DFT results

formula	case	theory	remark	result
a bilayer of GaSe-type Ga2SeTe (Se-Ga-Ga-Te from the bottom) on GaSe-type Ga2SeTe (Te-Ga-Ga-Se from the bottom) with its upper layer shifted 7/12 of the cell's long diagonal from AbbA AccA stacking	sites lettered from the bottom, anions in capitals, AbbA BaaB is at 1/3	r2SCAN+rVV10	not checked against measurements	energy vs. the AbbA BaaB stacking 6.78 meV per unit cell; van der Waals gap (distance between facing atomic planes) 3.280 Å
an antiparallel bilayer of GaSe-type AlS on GaS in AbbA CbbC stacking	sites lettered from the bottom, anions in capitals, strained to a common lattice	r2SCAN+rVV10	not checked against measurements	energy vs. the AbbA BaaB stacking 3.75 meV per unit cell; van der Waals gap (distance between facing atomic planes) 3.232 Å; change in electrostatic potential from the bottom vacuum to the top vacuum 38.8 mV; rigid-layer shear mode frequency 17.3 cm⁻¹; LB mode frequency (rigid-layer approximation) 33.0 cm⁻¹; net number of electrons transferred per unit area from the lower layer to the upper layer -0.96 ×10¹² cm⁻²